Task: estimate the r2SCAN result for hexagonal indium (P6<sub>3</sub>/mmc).
Answer: electrons per atom (filled shells, In 5s) 1.3, band centre from the Fermi level (filled shells, In 5s) -4.44 eV, electrons per atom (filled shells, In 5p) 1.7 and band centre from the Fermi level (filled shells, In 5p) -3.60 eV

Task: estimate the r2SCAN+rVV10 result for Rb3LiNp2Se6 (C2/m).
Answer: electrons per atom (filled shells, Rb 4p) 6.0, band centre from the valence band top (filled shells, Rb 4p) -10.55 eV, electrons per atom (filled shells, Np 6d) 2.3, electrons per atom (filled shells, Np 5f) 3.9, band centre from the valence band top (filled shells, Np 5f) -0.65 eV and electrons per atom (filled shells, Se 4p) 4.7

Task: estimate the r2SCAN result for orthorhombic WTiB<sub>4</sub> (Immm).
Answer: electrons per atom (filled shells, Ti 3d) 2.9, band centre from the Fermi level (filled shells, Ti 3d) -3.90 eV, electrons per atom (filled shells, W 5d) 4.9, band centre from the Fermi level (filled shells, W 5d) -4.75 eV, electrons per atom (filled shells, B 2p) 2.6 and band centre from the Fermi level (filled shells, B 2p) -6.58 eV

Task: estimate the r2SCAN result for monoclinic AuCuSi<sub>2</sub> (P2/m).
Answer: electrons per atom (filled shells, Cu 3d) 9.7, band centre from the Fermi level (filled shells, Cu 3d) -3.67 eV, electrons per atom (filled shells, Au 5d) 9.6, band centre from the Fermi level (filled shells, Au 5d) -5.70 eV, electrons per atom (filled shells, Si 3p) 3.0 and band centre from the Fermi level (filled shells, Si 3p) -4.42 eV

Task: estimate the r2SCAN result for trigonal Ga<sub>2</sub>Ti<sub>8</sub>C<sub>3</sub>N<sub>3</sub> (P-3m1).
Answer: electrons per atom (filled shells, Ti 3d) 2.7, band centre from the Fermi level (filled shells, Ti 3d) -3.04 eV, electrons per atom (filled shells, Ga 4s) 1.2, band centre from the Fermi level (filled shells, Ga 4s) -6.10 eV, electrons per atom (filled shells, Ga 4p) 2.3 and band centre from the Fermi level (filled shells, Ga 4p) -2.73 eV

Q: What does r2SCAN give for tetragonal Au<sub>2</sub>Pd<sub>6</sub>Mg (P4<sub>2</sub>/mnm)?
A: The electrons per atom (filled shells, Pd 4d) is 9.4, the band centre from the Fermi level (filled shells, Pd 4d) is -2.28 eV, the electrons per atom (filled shells, Au 5d) is 9.7 and the band centre from the Fermi level (filled shells, Au 5d) is -4.22 eV.

Q: What does r2SCAN+U give for CaFeP2O7 (P21/c)?
A: The electrons per atom (filled shells, Fe 3d) is 6.1, the band centre from the valence band top (filled shells, Fe 3d) is -3.33 eV, the electrons per atom (filled shells, P 3p) is 0.9, the band centre from the valence band top (filled shells, P 3p) is -6.75 eV, the electrons per atom (filled shells, O 2p) is 4.9 and the band centre from the valence band top (filled shells, O 2p) is -4.62 eV.

Q: What does r2SCAN give for hexagonal barium rhodate (P6<sub>3</sub>/mmc)?
A: The electrons per atom (filled shells, Ba 5p) is 5.9, the band centre from the Fermi level (filled shells, Ba 5p) is -11.84 eV, the electrons per atom (filled shells, Rh 4d) is 7.0, the band centre from the Fermi level (filled shells, Rh 4d) is -3.82 eV, the electrons per atom (filled shells, O 2p) is 5.0 and the band centre from the Fermi level (filled shells, O 2p) is -3.42 eV.

Task: estimate the r2SCAN result for trigonal AlMn<sub>8</sub>NbHf<sub>2</sub> (P3m1).
Answer: electrons per atom (filled shells, Al 3p) 2.7 and band centre from the Fermi level (filled shells, Al 3p) -3.17 eV

Q: What does r2SCAN+rVV10 give for triclinic KRbGeSe<sub>3</sub> (P-1)?
A: The electrons per atom (filled shells, Ge 4p) is 2.3, the electrons per atom (filled shells, Se 4p) is 4.8 and the band centre from the valence band top (filled shells, Se 4p) is -1.37 eV.

Q: What does r2SCAN give for orthorhombic Al<sub>8</sub>Ir<sub>2</sub>Fe (Immm)?
A: The electrons per atom (filled shells, Fe 3d) is 7.0, the band centre from the Fermi level (filled shells, Fe 3d) is -2.22 eV, the electrons per atom (filled shells, Ir 5d) is 8.2, the band centre from the Fermi level (filled shells, Ir 5d) is -3.83 eV, the electrons per atom (filled shells, Al 3p) is 2.2 and the band centre from the Fermi level (filled shells, Al 3p) is -4.62 eV.

Q: What does r2SCAN+U+rVV10 give for orthorhombic K<sub>2</sub>Fe<sub>2</sub>O(C<sub>2</sub>O<sub>4</sub>)<sub>2</sub>Cl<sub>2</sub>·4H<sub>2</sub>O (Fdd2)?
A: The electrons per atom (filled shells, C 2p) is 1.9, the band centre from the valence band top (filled shells, C 2p) is -6.72 eV, the electrons per atom (filled shells, O 2p) is 4.8, the band centre from the valence band top (filled shells, O 2p) is -3.44 eV, the electrons per atom (filled shells, Cl 3p) is 5.6 and the band centre from the valence band top (filled shells, Cl 3p) is -1.61 eV.

Task: estimate the r2SCAN result for tetragonal In<sub>5</sub>Se (P4/mmm).
Answer: electrons per atom (filled shells, In 5s) 1.4, band centre from the Fermi level (filled shells, In 5s) -4.29 eV, electrons per atom (filled shells, In 5p) 1.6, band centre from the Fermi level (filled shells, In 5p) -3.69 eV, electrons per atom (filled shells, Se 4p) 4.4 and band centre from the Fermi level (filled shells, Se 4p) -3.08 eV

Q: What does r2SCAN give for tetragonal ZrLa<sub>3</sub> (I4/mmm)?
A: The electrons per atom (filled shells, La 5d) is 2.5, the band centre from the Fermi level (filled shells, La 5d) is -1.04 eV, the electrons per atom (filled shells, La 4f) is 0.1, the band centre from the Fermi level (filled shells, La 4f) is -0.61 eV, the electrons per atom (filled shells, Zr 4d) is 2.8 and the band centre from the Fermi level (filled shells, Zr 4d) is -0.84 eV.

Q: What does r2SCAN give for tetragonal Pt<sub>2</sub>YGeSi (P4/nmm)?
A: The electrons per atom (filled shells, Ge 4p) is 3.0, the band centre from the Fermi level (filled shells, Ge 4p) is -4.19 eV, the electrons per atom (filled shells, Si 3p) is 2.9 and the band centre from the Fermi level (filled shells, Si 3p) is -4.43 eV.

Task: estimate the r2SCAN+rVV10 result for Rb2Nb3Cl9 (C2/m).
Answer: electrons per atom (filled shells, Rb 4p) 6.0, band centre from the valence band top (filled shells, Rb 4p) -10.75 eV, electrons per atom (filled shells, Nb 4d) 3.8, band centre from the valence band top (filled shells, Nb 4d) -3.08 eV, electrons per atom (filled shells, Cl 3p) 5.4 and band centre from the valence band top (filled shells, Cl 3p) -4.20 eV